## fluorine-modified silicon (100) (starting surface: clean, p(2×2) asymmetric dimers, amount added: 1.7 atoms/nm²), recoil ejection of SiF from the surface, kick along the outward normal to the group SiF as a whole, which has 3 Si-Si bonds to the surface and whose Si lies 1.51 Å below the highest atom, 1.18 nm² cell at 0 K
PBEsol on r2SCAN geometries results
remark: the same calculation in r2SCAN missed its lab check on differences between elements' cohesive energies
rigid separation energy of neutral SiF from the surface (no atoms relaxed): 5.85 eV